DFT results

When near-interface V_N, Si₃N₄ on the polar faces of GaN (3.3 Å into the GaN from interface 2 (N-face (0001̄) GaN against Si₃N₄), site bonded to 4 Ga) is calculated with HSE06 (remark: one site in one model; a metastable level; this method missed its lab check), the energy of the +3/+2 transition level relative to the valence-band edge of GaN is 0.68 eV, the (+3/+2) charge transition level below the CBM of GaN is 2.53 eV, the trap energy ET − EV for the +3/+2 transition, with respect to the a-Si₃N₄ valence band is 0.42 eV, the thermodynamic transition level (+3/+2), energy below the conduction band minimum of amorphous Si₃N₄ is 4.03 eV, the energy of the +2/+1 transition level relative to the valence-band edge of GaN is 0.63 eV and the (+2/+1) charge transition level below the CBM of GaN is 2.58 eV.

We ran HSE06 on a Ga dangling bond (backed by three N) with added H near the interface of SiO2 on the polar faces of GaN (0.7 Å into the GaN from interface 1, the Ga face, (0001), of GaN against SiO2) (remark: one site in one model; a metastable level; a lower structure may be missing; the passivant doesn't stay bonded at the defect; the defect moves or rebonds away from this site; its depth differs with its charge; this method missed its lab check) and found that its energy of the +2/+1 transition level relative to the valence-band edge of GaN is 2.45 eV.

When a Ga vacancy near the interface of Al2O3 on GaN(0001) (d = 0.8 Å from interface 1 into GaN, (0001) Ga-face of GaN abutting Al₂O₃, NN: 3 N + 1 O) is calculated with TASK (remark: one site in one model; one charge is only metastable; the defect moves or rebonds away from this site; includes a wider rearrangement of the stack; not converged with the cell's size; the same calculation in HSE06 missed its lab check), the energy of the +4/+3 transition level relative to the valence-band edge of GaN is -0.43 eV.